DFT results

Crystal	Space group	Case	Functional	Result	observed
Pd	Fm-3m	-	LAK	D(E) averaged from about 0.2 eV below to about 0.2 eV above EF 2.183 states/eV per atom; average vF 2.607 10⁵ m/s; G_VRH 25.42 GPa; Hill Young's modulus EH 71.62 GPa; second-order elastic constant C11 144.0 GPa; second-order elastic constant C12 124.5 GPa	shear modulus = 44 GPa (fcc), Young's modulus = 124 GPa (in tension), C11 = 224 GPa (single crystal, 298 K), C12 = 176 GPa (cubic, single crystal)
hexagonal FeSe	P63/mmc	-0.75% uniaxial strain along [1-100]	DFT-LDA	D(E) averaged from about 0.2 eV below to about 0.2 eV above EF 1.114 states/eV per atom; average vF 2.667 10⁵ m/s; electron spin polarization in an energy window around EF -26.18 %; largest atomic spin magnetic moment 1.533 μB	-
tetragonal NiCu2Zn	P4/mmm	+0.8% biaxial strain in the (001) plane	DFT (PBEsol)	D(E) averaged from about 0.2 eV below to about 0.2 eV above EF 0.276 states/eV per atom; average vF 6.746 10⁵ m/s; E_strained − E_unstrained 0.872 meV/atom; average in-plane stress (tensile positive) 1.513 GPa	-
monoclinic ordered Hf0.6Zr0.4C	C2/m	-0.8% uniaxial strain along [001]	DFT (PBE)	D(E) averaged from about 0.2 eV below to about 0.2 eV above EF 0.143 states/eV per atom; E_strained − E_unstrained 1.040 meV/atom; uniaxial stress σ (positive in tension) -3.163 GPa	-
monoclinic Pt3PdGe2Si2	Pm	+1.5% biaxial strain in the (010) plane, other dimensions held	DFT-LDA	D(E) averaged from about 0.2 eV below to about 0.2 eV above EF 0.267 states/eV per atom; E_strained − E_unstrained 7.948 meV/atom; average in-plane stress (tensile positive) 5.504 GPa	-
hexagonal NiAu	P-6m2	-	DFT (PBE)	D(E) averaged from about 0.2 eV below to about 0.2 eV above EF 1.436 states/eV per atom; average vF 2.453 10⁵ m/s; electron spin polarization in an energy window around EF -67.66 %; largest atomic spin magnetic moment 0.435 μB	-
trigonal ReVS3Se	P3m1	-	DFT (PBE)	D(E) averaged from about 0.2 eV below to about 0.2 eV above EF 0.758 states/eV per atom	-
LaRu2BiO6	R32	-	DFT (PBE)	D(E) averaged from about 0.2 eV below to about 0.2 eV above EF 0.621 states/eV per atom; electron spin polarization in an energy window around EF -43.97 %; largest atomic spin magnetic moment 0.584 μB	-
monoclinic Hf4AuCu	C2/m	-3% biaxial strain in the (001) plane	DFT (PBE)	D(E) averaged from about 0.2 eV below to about 0.2 eV above EF 0.479 states/eV per atom; E_strained − E_unstrained 22.57 meV/atom; average in-plane stress (tensile positive) -6.345 GPa	-
trigonal Si3CGe2	P3m1	-4.5% biaxial strain in the (0001) plane	DFT (PBE)	D(E) averaged from about 0.2 eV below to about 0.2 eV above EF 0.248 states/eV per atom	-
tetragonal Cu2AsF	P-4m2	-	DFT (PBEsol)	D(E) averaged from about 0.2 eV below to about 0.2 eV above EF 0.281 states/eV per atom; average vF 5.871 10⁵ m/s	-
hcp Hf	P63/mmc	-	r2SCAN meta-GGA	D(E) averaged from about 0.2 eV below to about 0.2 eV above EF 0.657 states/eV per atom; average vF 4.649 10⁵ m/s	-
rutile VO2	P42/mnm	-	DFT-LDA	D(E) averaged from about 0.2 eV below to about 0.2 eV above EF 0.740 states/eV per atom; electron spin polarization in an energy window around EF 33.40 %; largest atomic spin magnetic moment 0.632 μB	-
orthorhombic CuAs2	Pnnm	-	LDA (VWN)	D(E) averaged from about 0.2 eV below to about 0.2 eV above EF 0.434 states/eV per atom	-
rock-salt NbC	-	-	DFT (PBE)	D(E) averaged from about 0.2 eV below to about 0.2 eV above EF 0.372 states/eV per atom; average vF 8.016 10⁵ m/s; Hill Young's modulus EH 510.5 GPa; second-order elastic constant C12 120.0 GPa; second-order elastic constant C44 175.5 GPa	Young's modulus = 580 GPa, C12 = 200 GPa (rock salt, single crystal), C44 = 150 GPa (rock salt, single crystal)
κ-Fe3AlC	-	+1.5% uniaxial strain along [001]	DFT (PBEsol)	D(E) averaged from about 0.2 eV below to about 0.2 eV above EF 0.980 states/eV per atom; electron spin polarization in an energy window around EF -54.27 %; largest atomic spin magnetic moment 1.072 μB; E_strained − E_unstrained 2.902 meV/atom; uniaxial stress σ (positive in tension) 6.298 GPa	-